We ran GGA-PBEsol on orthorhombic Ni2BC (#57) (superlattice period 2 + 2) and found that its mean distance from C to its 2 nearest neighbours is 1.510 Å.